{"formula": "amorphous HfO2 with 6.7 OH groups/nm²", "case": "O atom (bonded to S; accepting an H bond from O) of intact adsorbed SO2, coverage 0.84 per nm²", "xc": "r2SCAN ΔSCF on r2SCAN+rVV10 geometries", "remark": "not checked against measurements; one small patch, and a learned potential made the glass", "O 1s XPS chemical shift referenced to the O atom bonded to S in the free SO2 molecule [eV]": -4.24, "initial-state contribution to the oxygen 1s chemical shift from oxygen bonded to sulfur in SO2 vapour [eV]": -2.48, "O 1s core-level shift minus its initial-state part, relative to O bonded to S in gas-phase SO2 [eV]": -1.76}
{"formula": "model 3 of the SiO2/Si(001) interface", "case": "O atom (bonded to 2 Si at 1.62 to 1.65 Å with an angle of 134°; 3.0 Å from the defect's centre; 1.3 Å into the amorphous SiO2 from the interface) at a Si dangling bond (backed by three Si, a centre of the Pb family) with B in place of the Si (charge 0; 1.2 Å into the Si from the interface) in a stack", "xc": "r2SCAN ΔSCF on HSE06 geometries", "remark": "atoms' shifts narrowly missed their lab check; one small model of the interface", "O 1s chemical shift relative to the same atom in the absence of the defect [eV]": -0.02}
{"formula": "amorphous In-Zn-O with In:Zn = 5:1", "case": "O atom (neighbours In at 2.10 Å (which has 5 O), In at 2.14 Å (5 O), In at 2.20 Å (5 O), In at 2.55 Å (7 O)), defect-free, quenched sample 3", "xc": "r2SCAN ΔSCF", "remark": "not checked against measurements; a learned potential made the glass", "O 1s XPS binding energy shift vs. the mean over O atoms in the defect-free film [eV]": 0.11}
{"formula": "α-cristobalite SiO2(101) surface with 4.9 F atoms per nm²", "case": "O atom (bonded to C and Al, and to Si of the surface) of intact adsorbed AlMe2(OiPr), coverage 0.61 per nm²", "xc": "HSE06 ΔSCF on r2SCAN+rVV10 geometries", "remark": "not checked against measurements", "ΔBE(O 1s) vs. O bonded to C and Al in AlMe2(OiPr)(g) [eV]": 2.81}
{"formula": "bare MgO (100) substrate", "case": "O atom (bonded to C, and to Mg of the surface; one of 2 alike) of intact adsorbed Mo(CO)6, coverage 0.71 per nm²", "xc": "PBEsol ΔSCF on r2SCAN+rVV10 geometries", "remark": "not checked against measurements; a bond of the surface opens", "ΔEB(O 1s) vs. O bonded to C in gas-phase molybdenum hexacarbonyl [eV]": -2.29}
{"formula": "amorphous phase of In-Ga-Zn-O with 1:4:1 cation stoichiometry", "case": "O atom (neighbours Ga at 1.84 Å (which has 4 O), Ga at 1.87 Å (4 O), Zn at 2.00 Å (4 O), In at 2.34 Å (5 O)), defect-free, quenched sample 5", "xc": "LAK ΔSCF on r2SCAN geometries", "remark": "not checked against measurements; a learned potential made the glass", "O 1s XPS binding energy shift vs. the mean over O atoms in the defect-free film [eV]": 0.92}
{"formula": "beta-silicon nitride", "case": "pair made of substitutional O on the N site and substitutional Hf on the Si site, charge +1, on the N site with 3 Si at 1.73 Å, atom: O with 2 Si at 1.72 to 1.73 Å and 1 Hf at 2.04 Å, part of the defect", "xc": "HSE06 ΔSCF on r2SCAN geometries", "remark": "such values missed their lab check", "O 1s XPS chemical shift vs. O on the N site (q = +1) [eV]": -0.51}
{"formula": "clean Au(111)", "case": "O atom (in ClMoO2; bonded to Mo; one of 2 alike) of the adsorbed product of the step MoO2Cl2 → MoO2Cl* + Cl*, coverage 0.86 per nm²", "xc": "RPBE ΔSCF on r2SCAN+rVV10 geometries", "remark": "not checked against measurements; the real surface's full reconstruction is left out; the product may have lower forms", "BE(O 1s) + Φ(adsorbate-free surface) − BE(O 1s, O bonded to Mo in MoO2Cl2 gas) [eV]": -3.51}
{"formula": "Al0.25Ga0.75N(0001) with an overlayer of Al2O3", "case": "O atom (bonded to 3 Al at 1.76 to 2.04 Å; 2.1 Å from the defect's centre; 3.1 Å into the amorphous Al2O3 from the interface at the Ga face (0001) of Al0.25Ga0.75N) at an O vacancy (charge +2; 3.6 Å into the amorphous Al2O3 from the interface at the Ga face (0001) of Al0.25Ga0.75N) in a stack", "xc": "PBEsol ΔSCF on HSE06 geometries", "remark": "atoms' shifts narrowly missed their lab check; one small model of the interface; the glass has partly ordered; includes a wider rearrangement of the stack", "O 1s chemical shift relative to the same atom in the absence of the defect [eV]": 0.94, "O 1s binding-energy shift excluding final-state screening, vs. the same atom with no defect [eV]": 1.17, "final-state contribution to the O 1s core-level shift relative to the same atom without the defect [eV]": -0.23}
{"formula": "hafnon (hafnium silicate)", "case": "substitutional P on the Si site, charge -1, atom: O with 1 P at 1.57 Å and 2 Hf at 2.20 to 2.24 Å, 1.6 Å from the defect", "xc": "HSE06 ΔSCF on r2SCAN geometries", "remark": "such values missed their lab check", "O 1s XPS chemical shift relative to the defect-free host [eV]": 0.23}
{"formula": "amorphous In-Zn-O with In:Zn = 2:1", "case": "O atom (neighbours In at 2.07 Å (which has 5 O), In at 2.10 Å (5 O), In at 2.13 Å (5 O); 2.63 Å from the defect) at an O vacancy (charge 0; the missing O was bonded to 3 In and 1 Zn; nearest metals In at 1.6 Å, In at 2.1 Å, In at 2.4 Å, Zn at 2.7 Å and In at 3.7 Å)", "xc": "HSE06 ΔSCF on r2SCAN geometries", "remark": "not checked against measurements; a learned potential made the glass; it may ionize in a larger cell", "O 1s XPS binding energy shift vs. the mean over O atoms in the defect-free film [eV]": -0.20}
{"formula": "amorphous phase of In-Ga-Zn-O with 1:2:1 cation stoichiometry", "case": "O atom (neighbours Zn at 1.92 Å (which has 3 O), Ga at 2.00 Å (4 O), Zn at 2.10 Å (5 O), In at 2.11 Å (4 O); 2.46 Å from the defect) at an O vacancy holding one H (charge +1; as H on metal; the missing O was bonded to 1 In, 1 Ga and 1 Zn; nearest metals Ga at 1.8 Å, Zn at 2.3 Å, In at 2.6 Å, Ga at 3.2 Å and Zn at 3.3 Å)", "xc": "r2SCAN ΔSCF", "remark": "not checked against measurements; a learned potential made the glass; without the cell's charged background, about 0.2 eV higher per unit of positive charge", "O 1s XPS binding energy shift vs. the mean over O atoms in the defect-free film [eV]": 0.62}